Calculated properties

brownmillerite-type Ca2MnAlO5 by r2SCAN => shear modulus 68 GPa, Young's modulus 175 GPa